pristine monoclinic HfO2(001), Si atom (bonded to 3 Cl and Si) of intact adsorbed Si2Cl6, 0.95 nm⁻² coverage; r²SCAN ΔSCF on r²SCAN+rVV10 geometries (remark: its lab check passed, but had no case like this; the surface is metastable, as it has a lower form; at best metastable, as a reacted form is lower); E_B(Si 2p3/2) (adsorbate-free surface E_vac = 0, calibrated to one experimental line): 107.46 eV
near-interface N_O plus H in an a-SiO2/a-InGaZnO4 stack, in the amorphous InGaZnO4, 6.3 Å away from interface 2; HSE06 (remark: one site in one model; includes a wider rearrangement of the stack; not checked against measurements); dissociation energy for release of a free H atom, defect charge q = +1 in both initial and final states: 3.33 eV
reactant adduct in the vapor-phase ligand-exchange step TaH(CH3)3Cl + AlH3 → TaH2(CH3)3 + AlH2Cl, multiplicity = 1; PBE0-D3(BJ)//ωB97X-D3(BJ) (remark: not checked against measurements); ΔH(298 K) relative to separated reactants: -136.8 kJ mol⁻¹
zircon-type HfO4Si, vacancy–fluorine complex (V_O–F_O), charge -2, spin 1/2, about Cs symmetry, nucleus: O with 1 Si at 1.62 Å and 2 Hf at 2.11 to 2.25 Å, 3.91 Å from the atom with the most spin, mean of 2 alike; r²SCAN on HSE06 geometries (remark: the sign means little, as η is near 1); nuclear quadrupole coupling constant of ¹⁷O: 2.36 MHz
(221)[1-10] Σ9 symmetric tilt grain boundary in fcc Al, normal tension at 0 K, lateral dimensions held fixed, 80-site periodic bicrystal, 5.6 Å narrowest, boundaries 14 Å apart, 450 eV basis cutoff, strain taken against the clean bicrystal's length; r2SCAN; most-stretched Al–Al bond length at peak stress: 4.24 angstrom; radius of the largest void at peak stress, measured to the nearest nucleus: 2.4 angstrom; greatest lateral slip between neighboring atoms at the critical strain (peak stress): 0.6 angstrom
BP (F-43m) with 6.25% of the P atoms replaced by Ge (2.7×10²¹ cm⁻³), periodically doped with neutral impurities, r2SCAN cell parameters from before doping, excluding SOC; LAK on r²SCAN geometries (remark: not checked against measurements); VBM shift upon doping, with host-core alignment: 0.333 eV; Bloch character retained by the valence band edge: 89 %; projection of the VBM state onto Ge: 8.5 %; dopant-induced CB edge shift (host-core reference): 0.153 eV; Bloch spectral weight of the CB edge: 98 %; Ge contribution to the conduction band minimum: 2.4 %
V_O centre in the near-interface region of the Al2O3/4H-SiC(0001) system, 0.5 Å into the amorphous Al2O3 from interface 2, the C face, (000-1), of 4H-SiC against Al2O3, total charge +1, reaction: H in the O vacancy → the vacancy + H on a nearby anion; r²SCAN + transition-state theory with a kT/h prefactor (remark: one path at one site in one model; the reactants have a lower arrangement; not checked against measurements); decadic logarithm of the forward rate constant in 1/s, corrected for zero-point energy, at 125 °C: -15.2; decadic logarithm of the forward rate constant in 1/s, corrected for zero-point energy, at 400 °C: -3.5
4H-SiC (space group P63mc), interstitial N next to interstitial N, in its lowest form at each charge; DD-r²SCAN (remark: not checked against measurements); min eig(P_ij), elastic dipole tensor, q = -2, E_F − E_VBM = 0 (positive for expansion): 17.1 eV; intermediate principal double-force moment of the defect (elastic dipole, positive = expansive), charge -2, Fermi level at the top of the valence band: 20.2 eV; highest principal component of the elastic dipole tensor, P_max (charge state -2, Fermi level at the valence band maximum, positive for expansion of the host): 47.3 eV